Calculated properties

ZnNi9O10 (space group P-1); r2SCAN+U+rVV10; G: 106 GPa; modulus of elasticity in tension: 273 GPa
Sc₂VO₅ (space group P1); r2SCAN+U; G: 77 GPa; modulus of elasticity in tension: 202 GPa
rock-salt InP (space group Fm-3m); r2SCAN; G: 42 GPa; modulus of elasticity in tension: 109 GPa; vs experiment: InP (F-43m): shear modulus = 33 GPa, Young's modulus = 89 GPa
Ti₅Hg₃ (space group P4/mmm); r2SCAN; G: 42 GPa; modulus of elasticity in tension: 113 GPa